First-principles data

crystal	space group	method	remark	result
ordered Ga0.2Sc0.8N	#82	HISS	-	direction-averaged hole mass mh (harmonic mean) 3.072 mₑ; G_VRH 55.68 GPa; modulus of elasticity (Hill average) 150.2 GPa; C11 225.8 GPa; C12 124.1 GPa; C13 147.5 GPa
Pb4MgSe5	R-3m	r2SCAN	-	direction-averaged hole mass mh (harmonic mean) 0.163 mₑ
NaZnSeH	#166	rev-vdW-DF2	-	direction-averaged hole mass mh (harmonic mean) 0.581 mₑ
BeCu2Br4	#121	PBEsol	-	direction-averaged hole mass mh (harmonic mean) 1.039 mₑ; G_VRH 13.49 GPa; modulus of elasticity (Hill average) 35.12 GPa; C11 40.06 GPa; C12 18.82 GPa; C13 26.86 GPa
ordered PbS0.25Se0.75	#47	HSE06	doubtful	direction-averaged hole mass mh (harmonic mean) 0.127 mₑ
ZnSiN2	#160	PBEsol	-	direction-averaged hole mass mh (harmonic mean) 0.563 mₑ; G_VRH 93.26 GPa; modulus of elasticity (Hill average) 239.6 GPa; C11 336.3 GPa; C12 121.8 GPa
CuYTe2	#122	HISS	doubtful	direction-averaged hole mass mh (harmonic mean) 2.423 mₑ
ordered Mg0.25Cd0.75Se0.5Te0.5	#35	TASK	-	direction-averaged hole mass mh (harmonic mean) 0.400 mₑ
Sr4GeS5	I4	TM	doubtful: the cell isn't fully relaxed	direction-averaged hole mass mh (harmonic mean) 1.657 mₑ
Mo3SiGe5	#5	HISS	doubtful	direction-averaged hole mass mh (harmonic mean) 0.497 mₑ
MgCd2WN4	#121	PBEsol	doubtful: two programs disagree under PBEsol	direction-averaged hole mass mh (harmonic mean) 2.699 mₑ
K3Lu3Se4S2	C2/m	r2SCAN	-	direction-averaged hole mass mh (harmonic mean) 0.465 mₑ; frequency of the highest optical mode at Γ in the computed cell 249.4 cm^-1; ΔE_mix vs. P-3m1 KLuSe2 and P-3m1 KLuS2 4.322 meV/atom
LaAlF6	#225	PBEsol	doubtful	direction-averaged hole mass mh (harmonic mean) 5.621 mₑ
Na2HgBr4	#65	r2SCAN	doubtful	direction-averaged hole mass mh (harmonic mean) 1.659 mₑ
NaZnAsO4	#82	r2SCAN	doubtful: two programs disagree under PBEsol	direction-averaged hole mass mh (harmonic mean) 5.818 mₑ
Na2LiP	#194	PBEsol	-	direction-averaged hole mass mh (harmonic mean) 0.489 mₑ; G_VRH 22.78 GPa; modulus of elasticity (Hill average) 54.65 GPa; C11 67.24 GPa; C12 16.91 GPa
ZnAsP	#24	r2SCAN	-	direction-averaged hole mass mh (harmonic mean) 0.241 mₑ
ordered RbLiTe0.75Se0.25	#107	mBEEF	doubtful	direction-averaged hole mass mh (harmonic mean) 0.963 mₑ
CsRbSiH6	F-43m	PBEsol	-	direction-averaged hole mass mh (harmonic mean) 1.521 mₑ; G_VRH 9.71 GPa; modulus of elasticity (Hill average) 24.82 GPa; frequency of the highest optical mode at Γ in the computed cell 1744 cm^-1; ΔE_mix vs. Fm-3m Cs2SiH6 and Fm-3m Rb2SiH6 4.020 meV/atom; Hill-averaged Poisson ratio 0.278
Ba2TiPdO6	#225	HLE17	doubtful	direction-averaged hole mass mh (harmonic mean) 4.046 mₑ
Li2MgCl2Br2	#65	LDA	doubtful	direction-averaged hole mass mh (harmonic mean) 0.862 mₑ
Cu3AlGa2O6	#12	r2SCAN	doubtful	direction-averaged hole mass mh (harmonic mean) 2.099 mₑ
Be2Cd2STe3	Pmm2	PBEsol+D3(BJ)	-	direction-averaged hole mass mh (harmonic mean) 0.258 mₑ
Zn2SnS4	I-4	LDA	-	direction-averaged hole mass mh (harmonic mean) 0.362 mₑ; G_VRH 29.09 GPa; modulus of elasticity (Hill average) 73.08 GPa; C11 73.96 GPa; C12 43.78 GPa